First-principles data

Compound & Symmetry & Case & Theory & Remark & Vertical emission energy if radiative (electron capture at charge +1) [eV] & Vertical photoionization energy (electron release from charge 0) [eV] & Vertical emission energy if radiative (hole capture at charge 0) [eV] & Vertical photoionization energy (hole release from charge +1) [eV] \\
\hline
wurtzite ZnO & P63mc & In on Zn's site next to interstitial H, net spin 1 μB at charge +1 and 0 μB at charge 0, in a metastable form at charge +1 & HISS & one charge is never the lowest (negative U); the pair isn't bound at some charges; such values missed their lab check & 0.35 & 2.76 & 0.70 & 3.11 \\